Simulation summary

the product complex of the gas-phase silylation SiH3N(CH3)2 + SiH2Cl2 → SiH3SiHCl2 + HN(CH3)2, singlet / ωB97M-V//ωB97X-D3(BJ) (remark: not checked against measurements) / H − H(separated reactants) at 298 K: 23.2 kJ/mol
reactant complex of the gas-phase protolysis Al(N(CH3)2)3 + HCOOH → Al(N(CH3)2)2(HCOO) + HN(CH3)2, singlet / PBE0-D3(BJ)//ωB97X-D3(BJ) (remark: not checked against measurements) / H − H(separated reactants) at 298 K: -29.1 kJ/mol
intermediate of the gas-phase reaction Hf(CH3O)(MeCp)2(CH3) + cyclo[NHSiH2NHSiH2] → Hf(NHSiH2NHSiH2OCH3)(MeCp)2(CH3), singlet, with both the old and the new bonds; second reactant: a molecular model of a silazane ring of two Si; surface modeled: silicon nitride / ωB97M-V//ωB97X-D3(BJ) (remark: not checked against measurements; a structure keeps a stray imaginary mode) / H − H(separated reactants) at 298 K: -67.2 kJ/mol
the reactant complex of the gas-phase ligand exchange Sc(MeCp)3 + AlH3 → ScH(MeCp)2 + AlH2(MeCp), singlet / ωB97M-V//ωB97X-D3(BJ) (remark: not checked against measurements) / H − H(separated reactants) at 298 K: -73.0 kJ/mol
the product complex of the gas-phase reaction Si(OCH3)3(CH2CH2CH3) + B(OH)(OSiH3)2 → Si(OCH3)2(CH2CH2CH3)(OB(OSiH3)2) + CH3OH, singlet; second reactant: a molecular model of boron's hydroxyl; surface modeled: silica / PBE0-D3(BJ)//ωB97X-D3(BJ) (remark: not checked against measurements) / H − H(separated reactants) at 298 K: -41.8 kJ/mol
reactant-complex minimum on the gas-phase potential energy surface for MoOF₄ + Si(OH)(OSiH₃)₃ → MoO(OH)F₃ + SiF(OSiH₃)₃, singlet; second reactant: a molecular model of a lone silanol; surface modeled: silica / r2SCAN-D4//ωB97X-D3(BJ) (remark: not checked against measurements) / H − H(separated reactants) at 298 K: -72.7 kJ/mol
reaction intermediate of Ga(C₂H₅)₃ + AlH₃ → GaH(C₂H₅)₂ + AlH₂(C₂H₅) (ligand exchange, gas phase), singlet, with both the old and the new bonds / PW6B95-D3(BJ)//ωB97X-D3(BJ) (remark: not checked against measurements) / H − H(separated reactants) at 298 K: -109.7 kJ/mol
reaction intermediate of ZnCl₂ + Al(C₂H₅)₃ → Zn(C₂H₅)Cl + Al(C₂H₅)₂Cl (ligand exchange, gas phase), singlet, with both the old and the new bonds / r2SCAN-D4//ωB97X-D3(BJ) (remark: not checked against measurements) / H − H(separated reactants) at 298 K: -113.7 kJ/mol